Computed values

B on Si's site near the interface of SiO2 on Si(001) (model 3), in the silicon, 3.5 Å away from interface 1 by HISS (remark: one site in one model; shallow levels aren't counted) -> stable charge with the Fermi level at the VBM of Si 0.00 e, stable charge with the Fermi level at the CBM of Si -1 e
S-treated OSi2≡Si dangling bond near the interface of the HfO2/SiO2 bilayer on Si(001), interface 1 (SiO2 on the upper Si(001) face), 0.6 Å into the Si by HISS (remark: one site in one model; shallow levels aren't counted; a lower structure may be missing; the passivant also bonds to other atoms; its rebonding leaves an atom further out short of a bond) -> stable charge with the Fermi level at the VBM of Si 0.00 e, stable charge with the Fermi level at the CBM of Si -1 e
V_Si + 3 H near the Si3N4/Si(001) interface, in the silicon, 3.8 Å away from interface 1 by HISS (remark: one site in one model; shallow levels aren't counted) -> stable charge with the Fermi level at the VBM of Si 1 e, stable charge with the Fermi level at the CBM of Si -1 e
nitrogen on the silicon site near the Si4O5N2/silicon(001) interface, in the silicon, 3.9 Å away from interface 1 by HISS (remark: one site in one model; shallow levels aren't counted) -> stable charge with the Fermi level at the VBM of Si 1 e, stable charge with the Fermi level at the CBM of Si -1 e